Simulation summary

Calculations on tetragonal Mg₂Pd(101) in I4/mcm, #140 (slab thickness = 10.5 Å) with PBEsol yield an electron work function of 3.86 eV.
With r2SCAN, we obtain for neutral C at an interstitial site (Cᵢ) in cubic AuAgSb in F4̄3m, #216 (24-atom supercell) a largest displacement of a host atom of 0.478 angstrom.
Calculations on Sb at the Cd position (SbCd) in orthorhombic Cd₂GeAs₄ in Pnma, #62 (sublattice concentration 1/8) with HSE06 yield a calculated widest gap in the density of states around E_F of 0.212 eV and a calculated E_gap (HOMO-LUMO) of 0.000 eV.
With HSE06, we obtain for tetragonal Cu₃ScAl₂SiSe₈ in P4̄, #81 (remark: doubtful: it includes the strain energy of another functional's geometry) an energy relative to the composition-weighted average of Cu₃Sc₃SiSe₈ and Cu₃Al₃SiSe₈ in their P4̄ forms of 6.173 meV per atom.